Computed values

## Co2Al5 (P6_3/mmc, hexagonal)
r2SCAN meta-GGA results
mean linear thermal expansion (1000 K): 10.9 ppm/K
mean linear thermal expansion (1300 K): 11.0 ppm/K

## ZnSc2O4 (Fd-3m)
r2SCAN meta-GGA results
mean linear thermal expansion (100 K): 2.0 ppm/K
mean linear thermal expansion (200 K): 5.3 ppm/K
mean linear thermal expansion (300 K): 7.1 ppm/K
mean linear thermal expansion (400 K): 7.9 ppm/K
mean linear thermal expansion (500 K): 8.4 ppm/K
mean linear thermal expansion (700 K): 8.8 ppm/K

## orthorhombic PbZrO3
r2SCAN meta-GGA results
mean linear thermal expansion (100 K): 4.1 ppm/K
mean linear thermal expansion (200 K): 5.5 ppm/K
mean linear thermal expansion (300 K): 6.4 ppm/K
mean linear thermal expansion (400 K): 6.8 ppm/K
mean linear thermal expansion (500 K): 7.1 ppm/K
mean linear thermal expansion (700 K): 7.3 ppm/K

## HfS2 (R-3m, rhombohedral)
r2SCAN+rVV10 results
mean linear thermal expansion (1000 K): 10.3 ppm/K
mean linear thermal expansion (1300 K): 10.4 ppm/K